Computed values

formula; symmetry; case; method; magnetization M [μB/atom]
Fe3Co5B4; #38; +3% uniaxial strain along [010], other dimensions held; DFT-PBE; 0.94